First-principles data

[PET-OMat-S (machine-learned potential)] magnesium cadmium zinc sulfide MgCd3Zn2S6 in P3m1, +1.5% axial strain in the [1-100] direction: strain energy per atom = 0.974 meV/atom, σ_uniaxial (tensile > 0) = 0.877 GPa
[DFT-PBEsol] O3-sodium cobalt oxide, uniaxial strain ∥ [0001]: -4.5%, transverse dimensions constant: strain energy per atom = 14.84 meV/atom, σ_uniaxial (tensile > 0) = -11.28 GPa
[MACE-MPA-0 (machine-learned potential)] rutile ruthenium dioxide, -2.4% isotropic strain within the (001) plane: strain energy per atom = 9.810 meV/atom, direction-averaged in-plane stress σip (positive for tension) = -6.334 GPa
[MACE-MPA-0 (machine-learned potential)] manganese indium titanium oxide MnIn2TiO6 in P-6m2, uniaxial strain ∥ [11-20]: -3%, transverse dimensions constant: strain energy per atom = 7.994 meV/atom, σ_uniaxial (tensile > 0) = -6.970 GPa
[PET-OMAD-S (machine-learned potential)] titanium diselenide (TiSe2), 2D sheet, biaxially strained in plane by +2%: strain energy per atom = 5.657 meV/atom, average in-plane stress σ2D (+ tensile, − compressive) = 1.267 N/m
[DFT-PBE] indium aluminum arsenide In3AlAs4 in R3m, +1.5% isotropic strain within the (0001) plane: strain energy per atom = 4.282 meV/atom, direction-averaged in-plane stress σip (positive for tension) = 1.600 GPa
[PBE+D3(BJ)] antimony telluride (Sb2Te3) in R-3m, -0.75% axial strain in the [11-20] direction: strain energy per atom = 0.288 meV/atom, σ_uniaxial (tensile > 0) = -0.381 GPa
[MACE-MPA-0 (machine-learned potential)] Pb2SbVO6 in Amm2, -1% axial strain in the [010] direction: strain energy per atom = 0.823 meV/atom, σ_uniaxial (tensile > 0) = -1.957 GPa
[PET-OMAD-S (machine-learned potential)] AlCu intermetallic in R-3m, +1.5% axial strain in the [0001] direction: strain energy per atom = 2.714 meV/atom, σ_uniaxial (tensile > 0) = 4.018 GPa
[DFT-PBEsol] SnGe2Si3N8 in C2, -1% isotropic strain within the (001) plane: strain energy per atom = 3.053 meV/atom, direction-averaged in-plane stress σip (positive for tension) = -4.335 GPa
[PET-OMat-S+D3(BJ) (machine-learned potential)] Mg6ZnS7 in R-3m, -2.25% biaxial strain in the (0001) plane: strain energy per atom = 9.698 meV/atom, direction-averaged in-plane stress σip (positive for tension) = -4.197 GPa
[DFT-PBEsol] copper indium gallium oxide Cu4In3GaO8 in P2/m, uniaxial strain ∥ [100]: +3%, transverse dimensions constant: strain energy per atom = 6.165 meV/atom, σ_uniaxial (tensile > 0) = 5.308 GPa
[DFT-PBE] W3MoSe6Te2, 2D sheet, +2% in-plane uniaxial strain perpendicular to the shortest lattice vector: strain energy per atom = 4.116 meV/atom, σ2D (uniaxial, tensile positive) = 1.956 N/m
[DFT-PBE] iridium nickel germanide IrNiGe2 in Pmn21, (001) plane strained biaxially by +1%, remaining dimensions unchanged: strain energy per atom = 3.245 meV/atom, direction-averaged in-plane stress σip (positive for tension) = 3.446 GPa
[r2SCAN+rVV10] trigonal selenium, -1% isotropic strain within the (0001) plane: strain energy per atom = 0.543 meV/atom, direction-averaged in-plane stress σip (positive for tension) = -0.222 GPa
[PET-MAD-S 1.6 (machine-learned potential)] zirconium titanate (ZrTiO4) in Cmmm, +0.8% isotropic strain within the (100) plane: strain energy per atom = 2.352 meV/atom, direction-averaged in-plane stress σip (positive for tension) = 4.028 GPa
[rigid-ion Morse (force field)] magnesium zinc oxide Mg2ZnO3 in P-3m1, uniaxial strain ∥ [1-100]: +1.6%, transverse dimensions constant: strain energy per atom = 2.294 meV/atom, σ_uniaxial (tensile > 0) = 4.823 GPa
[DFT-PBE] mercury zinc sulfide HgZnS2 in R3m, +2% isotropic strain within the (0001) plane: strain energy per atom = 5.288 meV/atom, direction-averaged in-plane stress σip (positive for tension) = 1.885 GPa
[GFN1-xTB (tight binding)] tin silicide SnSi4 in Cm, -1% isotropic strain within the (010) plane: strain energy per atom = 2.271 meV/atom, direction-averaged in-plane stress σip (positive for tension) = -1.550 GPa
[DFT-PBE] beta-quartz silica, +0.8% isotropic strain within the (10-10) plane: strain energy per atom = 1.069 meV/atom, direction-averaged in-plane stress σip (positive for tension) = 1.670 GPa
[MACE-MPA-0 (machine-learned potential)] Ni2GeSi in P21/m, (001) plane strained biaxially by +2%, remaining dimensions unchanged: strain energy per atom = 10.54 meV/atom, direction-averaged in-plane stress σip (positive for tension) = 6.234 GPa
[rev-vdW-DF2] zirconium triselenide (ZrSe3) in P21/m, uniaxial strain ∥ [100]: +1.5%, transverse dimensions constant: strain energy per atom = 1.324 meV/atom, σ_uniaxial (tensile > 0) = 1.325 GPa
[PBE+D3(BJ)] HfSSe in P3m1, +1% biaxial strain in the (0001) plane: strain energy per atom = 2.059 meV/atom, direction-averaged in-plane stress σip (positive for tension) = 1.493 GPa
[DFT-PBEsol] GaTe, sheet, +1.5% uniaxial strain along a shortest lattice vector, other dimensions held: strain energy per atom = 1.309 meV/atom, σ2D (uniaxial, tensile positive) = 0.886 N/m
[CHGNet 0.3.0 (machine-learned potential)] Ti2ZrHfGe4Si4 in C2, -1.2% axial strain in the [100] direction: strain energy per atom = 0.899 meV/atom, σ_uniaxial (tensile > 0) = -1.516 GPa
[MACE-MPA-0 (machine-learned potential)] europium tin nitride EuSnN2 in P3m1, +0.8% isotropic strain within the (0001) plane: strain energy per atom = 0.168 meV/atom, direction-averaged in-plane stress σip (positive for tension) = 0.223 GPa
[SevenNet-0+D3(BJ) (machine-learned potential)] magnesium cadmium zinc oxide MgCdZn2O4 in P3m1, uniaxial strain ∥ [11-20]: +2.25%, transverse dimensions constant: strain energy per atom = 3.238 meV/atom, σ_uniaxial (tensile > 0) = 3.470 GPa
[MACE-MPA-0 (machine-learned potential)] manganese sulfide (MnS) in Cmc21, -1.5% axial strain in the [100] direction: strain energy per atom = 0.398 meV/atom, σ_uniaxial (tensile > 0) = -0.368 GPa
[DFT-r2SCAN] scandium yttrium indium oxide Sc2YInO6 in R3, +1.5% isotropic strain within the (0001) plane: strain energy per atom = 5.726 meV/atom, direction-averaged in-plane stress σip (positive for tension) = 5.047 GPa
[PET-MAD-S 1.6 (machine-learned potential)] molybdenum gallium arsenide Mo6GaAs in Pm-3, -2% isotropic strain within the (001) plane: strain energy per atom = 17.64 meV/atom, direction-averaged in-plane stress σip (positive for tension) = -9.964 GPa
[MACE-MPA-0+D3(BJ) (machine-learned potential)] cubic LaAlO3 in Pm-3m, uniaxial strain ∥ [110]: +3%, transverse dimensions constant: strain energy per atom = 11.30 meV/atom, σ_uniaxial (tensile > 0) = 10.76 GPa
[Tersoff (force field)] SiGe3 in P-4m2, +2.4% isotropic strain within the (001) plane: strain energy per atom = 11.61 meV/atom, direction-averaged in-plane stress σip (positive for tension) = 3.423 GPa